Q: What does MACE-MPA-0 (machine-learned potential) give for a neutral S interstitial in Pt2SSe3 (P3m1) (24-atom cell, from the pure elements) (remark: doubtful: it includes the strain energy of another functional's geometry)?
A: The formation enthalpy is 2.10 eV.

Q: What does DFT-PBEsol give for KFeSSe (P2)?
A: The maximum local spin moment is 2.560 μB.

Q: What does SevenNet-l3i5 (machine-learned potential) give for Cr8BC3 (P422)?
A: The polycrystalline transverse sound velocity is 4.412 km/s and the θD from the mean sound velocity is 702.3 K.

Q: What does HISS+SOC give for the (010) surface plane of Na4TlI5 (Immm) (6.6 Å slab)?
A: The IP is 6.39 eV.